Computed values

r2SCAN+rVV10 run on a-SiO2 with 4.1 surface OH sites per nm², band of the Si-O stretch of OH bonded to Si (the lower in wavenumber of 2 such; one mode per cell) at the reacting site after the step O-H* + SiMe3(NMe2) → O-SiMe2(NMe2)* + CH4, slab model with a cell area of 1.5 nm² (remark: one small patch, and a learned potential made the glass; noisy force constants; the product may have lower forms) finished: Cartesian force constant between the bond's two atoms (along the bond) = 26.2 eV/Å²
PBEsol on HSE06 geometries run on sapphire (Al2O3), zirconium–nitrogen complex (Zr(Al)–N(O)), charge -1, spin 1/2, about C1 symmetry, nucleus: Al with 6 O at 1.84 to 2.00 Å, 3.47 Å from the atom with the most spin finished: quadrupole coupling eQVzz/h of ²⁷Al = -6.61 MHz, net spin on the atom (in its Voronoi cell) = 0.005 electrons
rev-vdW-DF2 run on Si2Cl6* → SiCl2SiCl3* + Cl* over Si-terminated TaSi2(10-12) in the presence of 2.6 N(CH3)2 per nm², periodic surface cell of 1.53 square nanometres finished: Si-Cl distance in the transition state (breaking bond) = 2.55 Å, magnitude of the transition state's imaginary frequency (rigid slab) = 127 cm-1, net Bader charge on the adsorbate in the transition state = -0.79 e, zero-point correction to the forward barrier = -0.05 eV
PBEsol on r2SCAN geometries run on substitutional vanadium on an nickel site in a-Ni50Ta50, sample mean, one value per site (remark: the same calculation in r2SCAN missed its lab check; a learned potential made the glass; only 1 site gave a value; sites were chosen for an easy hop of the host's atom) finished: activation energy of the vacancy hop relative to Ni's own (barrier difference less binding) = -0.01 eV